DFT results

Calculations on a free-standing 0.37 nm thick (10-10) film of TaSi2 in P6222 (5 atomic layers, both faces Si-terminated and cut 0.66 Å above the next Si layer) with DFT-r2SCAN (remark: not checked against measurements) yield a per-atom excess energy E$_{exc}$ vs. bulk (0 K, extra atoms vs. diamond Si) of 0.849 eV per atom and a nominal-area surface energy γ (0 K, excess atoms at the chemical potential of bulk Si in the diamond structure) of 1.73 J m-2.